DFT results

compound, space group, functional, lowest optical phonon at the zone centre (negative if imaginary) [cm⁻¹]
tetragonal TiFeNiSi2, I-4m2, hybrid DFT (HSE06), 160.4